[RPBE ΔSCF on r²SCAN+rVV10 geometries] (2×2)-O_hcp/Ru(0001) at θ_O = 0.25, C atom (bonded to 2 H, N and C; C-N 1.48 Å, C-C 1.54 Å) of intact adsorbed trimethyl(pyrrolidino)silane, θ = 0.99 nm⁻² (remark: not checked against measurements; the hole is probably overscreened in this small cell): core-level C 1s binding-energy shift (relative to C bonded to 2 H, N and C in gaseous SiMe3(NC4H8), after adding the adsorbate-free surface's work function) = -0.41 eV
[HSE06 ΔSCF on r²SCAN+rVV10 geometries] α-cristobalite SiO2(101) with 4.9 single silanols per nm², C atom (in C7H12HfNO; bonded to 3 H and N; one of 2 alike) of the adsorbed product of the step O-Hf(C5H5)(NMe2)2* + H2O → O-Hf(C5H5)(NMe2)(OH)* + HNMe2 (earlier: HfCp(NMe2)3 binds at O-H and loses NMe2 as HNMe2), coverage 0.61 per nm² (remark: not checked against measurements; the product may have lower forms): ΔBE(C 1s) vs. C bonded to 3 H and 1 N in HfCp(NMe2)3(g) = 0.27 eV
[r²SCAN ΔSCF on r²SCAN+rVV10 geometries] clean monoclinic HfO2(-111) surface, C atom (in C3H9Si; bonded to 3 H and Si; one of 3 alike) of the adsorbed product of the step SiMe3Cl → SiMe3* + Cl*, θ = 0.76 nm⁻² (remark: not checked against measurements; the product may have lower forms): C 1s core-electron binding energy shift (ΔCEBE) from the C site with 3 H and one Si as bonded neighbours in an isolated SiMe3Cl molecule = -1.06 eV, initial-state part of the C 1s shift (relative to C bonded to 3 H and Si in gaseous SiMe3Cl) = 0.09 eV, final-state (screening) part of the C 1s shift (relative to C bonded to 3 H and Si in gaseous SiMe3Cl) = -1.15 eV
[HSE06 ΔSCF on r²SCAN+rVV10 geometries] amorphous Al2O3 with 7.2 OH per nm², C atom (bonded to H, 2 C and Ru; one of 5 alike) of intact adsorbed RuCpEt(CO)2, coverage 0.90 per nm² (remark: not checked against measurements; one small patch, and a learned potential made the glass; the surface is metastable, as it has a lower form): core-level C 1s binding-energy shift (relative to C bonded to H, 2 C and Ru in gaseous RuCpEt(CO)2) = -0.50 eV
[r²SCAN ΔSCF on r²SCAN+rVV10 geometries] bare non-crystalline InGaZnO4, C atom (in CH3; bonded to 3 H, and to Ga of the surface) of the adsorbed product of the step AlMe2* → AlMe* + Me* (earlier: AlMe3 monomer dissociates at its bond to Me), θ = 0.86 nm⁻² (remark: not checked against measurements; one small patch, and a learned potential made the glass; the product may have lower forms): C 1s core-level shift with respect to C bound to 3 H and Al in gaseous TMA = 0.20 eV, initial-state C 1s CLS (ref.: C bonded to 3 H and Al in gas-phase TMA, AlMe3) = 1.48 eV, final-state (screening) part of the C 1s shift (relative to C bonded to 3 H and Al in gaseous AlMe3) = -1.28 eV
[r²SCAN ΔSCF on r²SCAN+rVV10 geometries] p(2×2)-O/Ir(111) (0.25 ML, fcc hollow), C atom (bonded to 3 H and In; one of 3 alike) of intact adsorbed InMe3, θ = 0.98 nm⁻² (remark: not checked against measurements; at best metastable, as a reacted form is lower): ΔEB(C 1s) relative to gas-phase TMIn (C bound to 3 H and In), with Φ of the adsorbate-free surface added to the adsorbate's EB = -1.75 eV, initial-state part of the C 1s shift (relative to C bonded to 3 H and In in gaseous InMe3, after adding the adsorbate-free surface's work function) = 0.59 eV, final-state (screening) part of the C 1s shift (relative to C bonded to 3 H and In in gaseous InMe3, after adding the adsorbate-free surface's work function) = -2.34 eV
[r²SCAN ΔSCF on r²SCAN+rVV10 geometries] clean (110)-oriented RuAl surface, C atom (bonded to 3 H and C) of intact adsorbed EtSH, θ = 1.00 nm⁻² (remark: not checked against measurements; at best metastable, as a reacted form is lower; the hole is probably overscreened in this small cell): core-level C 1s binding-energy shift (relative to C bonded to 3 H and C in gaseous EtSH, after adding the adsorbate-free surface's work function) = -0.78 eV, final-state (screening) part of the C 1s shift (relative to C bonded to 3 H and C in gaseous EtSH, after adding the adsorbate-free surface's work function) = -1.86 eV
[HSE06 ΔSCF on r²SCAN+rVV10 geometries] bare Si(100) p(2×2) surface with tilted dimers, C atom (in CH3; bonded to 3 H, and to Si of the surface) of reacted SiMe3(OMe) (split into C3H9OSi (on Si) and CH3 (on Si)), θ = 0.85 nm⁻² (remark: not checked against measurements; other products may be lower): core-level C 1s binding-energy shift (relative to C bonded to 3 H and O in gaseous SiMe3(OMe)) = -3.30 eV
[PBEsol ΔSCF on r²SCAN+rVV10 geometries] bare Mo(110) slab, C atom (bonded to 2 H, N and C) of intact adsorbed BuNH2, θ = 0.89 nm⁻² (remark: not checked against measurements): core-level C 1s binding-energy shift (relative to C bonded to 2 H, N and C in gaseous BuNH2, after adding the adsorbate-free surface's work function) = -0.58 eV
[PBEsol ΔSCF on r²SCAN+rVV10 geometries] clean (100)-oriented TiN surface, C atom (in C4H12NSi; bonded to 3 H and N; one of 2 alike) of the adsorbed product of the step SiMe2(NMe2)2 → SiMe2(NMe2)* + NMe2*, θ = 0.86 nm⁻² (remark: not checked against measurements; the product may have lower forms; the hole is probably overscreened in this small cell): chemical shift of the carbon 1s binding energy relative to C with 3 H and one N as neighbours in bis(dimethylamino)dimethylsilane vapour, with the surface's pre-adsorption work function added = -1.79 eV
[RPBE ΔSCF on r²SCAN+rVV10 geometries] pristine CoSi2(111) terminated by a complete Si–Co–Si triple layer, C atom (in C2CoNO3; bonded to O and Co; one of 2 alike) of reacted Co(CO)3(NO) (split into C2CoNO3 (on Co and Si) and CO (on Co)), θ = 0.91 nm⁻² (remark: not checked against measurements; other products may be lower): carbon 1s binding energy plus the work function of the adsorbate-free surface, relative to the 1s binding energy of carbon bonded to oxygen and cobalt in Co(CO)3(NO) vapor = -2.27 eV
[r²SCAN ΔSCF on r²SCAN+rVV10 geometries] Si3N4(10-10) (β phase, NH2: 4.5 nm⁻², NH: 4.5 nm⁻²), C atom (in C6H18HfN3; bonded to 3 H and N; one of 6 alike) of the adsorbed product of the step N-H* + Hf(NMe2)4 → N-Hf(NMe2)3* + HNMe2, θ = 0.76 nm⁻² (remark: not checked against measurements; the product may have lower forms): C 1s binding energy minus that of C bonded to 3 H and one N in Hf(NMe2)4 gas = -1.53 eV, initial-state C 1s binding energy shift (vs. C bound to 3 H and N in gaseous TDMAH) = -0.53 eV, core-hole screening contribution to the C 1s core-level shift with respect to C bound to 3 H and N in gas-phase TDMAH = -1.00 eV